Formula & Space group & System & Theory & Electronic density of states near the Fermi level (within about 0.4 eV) [states/eV per atom] \\
\hline
tetragonal HfPd$_{5}$Al & P4/mmm, tetragonal & Au atom occupying a Pd lattice site (Au$_\text{Pd}$) (12-fold site), 1 in 20 & HISS & 0.132 \\